At the MACE-MPA-0 (machine-learned potential) level, Ga2InAlO6 (R3, No. 146) shows a V/N of 10.4 Å^3/atom.
At the DFT (PBE) level, Sn6Ge3Pb2Si (C2, No. 5) shows an average DOS within approximately ±0.4 eV of the Fermi level of 0.149 states/eV per atom and an enthalpy of mixing ΔH_mix from the P-4m2 end members Sn2GeSi and Sn2GePb of 7.645 meV/atom.